Computed values

formula, space group, case, functional, remark, result, experimental value
"m-ZrO2 (-111) slab in vacuum (P21/c, 5 cation layers)", -, bare 1×2 slab, one-shot HSE06 on r2SCAN+rVV10 orbitals and geometries, this method missed its lab check; the k-mesh can miss a band edge, ionization energy from the bulk VBM averaged over both surfaces 7.89 eV, -
bare α-Al2O3(0001), -, "ordered monolayer of the alcohol C12H26O (R-OH → RO* + H*, R = dodecyl, H* on a surface anion), 3.41 molecules per nm², 2 per cell", rev-vdW-DF2, this kind of calculation missed its lab check, "monolayer thickness (top atom of the uncoated surface to top atom of the molecules, excluding H) 10.9 Å", -
elementary step CH2OH* + * → HCHO* + H* on W(110), -, -, harmonic transition-state theory on rev-vdW-DF2, this method missed its lab check on barriers, "log10 of the rate constant of the forward reaction in s⁻¹ at 200 °C 9.4; log10 of the rate constant of the forward reaction in s⁻¹ at 300 °C 10.0; log10 of the rate constant of the forward reaction in s⁻¹ at 400 °C 10.5; 300 °C reverse rate constant per site at unit coverages, log10(k/s⁻¹) -1.8", -
the aqueous oxidation of the Si-Si bond of SiF3-Si(SiH3)3 (a cluster model of silicon) by peracetic acid, -, "3 further explicit waters, etchant at 1 mol/L, multistep oxidation", ωB97M-V/C-PCM//B3LYP-D4, this method missed its lab check, Gibbs free energy barrier at 25 °C (largest rise from the reactants or any preceding minimum) 59.7 kJ mol⁻¹; log10 of the Eyring rate constant per bond (s⁻¹) at 25 °C and 1 M etchant 2.3, -
AbA/CaC/BcB/CbC-stacked 4-layer MoSe2, -, "site letters run upward through the stack, cations lowercase and anions uppercase", rev-vdW-DF2, not checked against measurements, lattice constant set equal to that of the freestanding monolayer 3.294 Å; areal binding energy per interlayer interface 22.73 meV Å⁻²; dipole potential step (upper vacuum relative to lower vacuum) 109.7 mV; perpendicular 2D polarization P⊥ (positive from bottom to top) 0.971 pC/m, -
an adlayer of MoCp on Si-terminated hexagonal MoSi2(10-11), -, 1.78 nm² cell, optB88-vdW//rev-vdW-DF2, not checked against measurements; at best metastable in rev-vdW-DF2; lies above a mixture of thinner and denser layers in rev-vdW-DF2, "average formation energy per adsorbate at a coverage of 2.2 nm⁻², relative to bulk Mo and gas-phase CH4 and H2 4.41 eV", -
TaSi2, #180, -, r2SCAN meta-GGA, -, enthalpy of formation -0.5 eV/atom, "formation enthalpy -27.9 kcal/mol, or -0.403 eV/atom (298 K)"
the gas-phase ion-pair formation e⁻ + MeOH → OCH3⁺ (rearranged) + H⁻ + e⁻, -, parent molecule: methanol, PBE0-D3(BJ)//ωB97X-D3(BJ), not checked against measurements, 0 K thermochemical threshold energy 10.98 eV, -